First-principles data

Task: estimate the r²SCAN+SOC result for a (11-20)-oriented surface of CMoV [P3m1, no. 156] (5.9 Å film).
Answer: D(E) averaged from about 0.2 eV below to about 0.2 eV above EF 0.842 states/eV per atom

Task: estimate the r2SCAN meta-GGA result for Pb substituting for In in Y6In2O [Fm-3m] (1 in 8).
Answer: lattice parameter a 9.688 Å, average distance from the dopant site to its 12 nearest neighbors 3.438 Å and change in cell volume per atom 0.179 %

Task: estimate the rev-vdW-DF2 result for the (10-10) surface of Rb2KRhCl6 [P-3m1] (12.1 Å film).
Answer: ionization potential 5.25 eV

Task: estimate the HSE06 hybrid DFT result for a Pb atom occupying a Tl lattice site (PbTl) in I2RbTl [R3m, no. 160] (1 in 7).
Answer: ΔE_sub 1.83 eV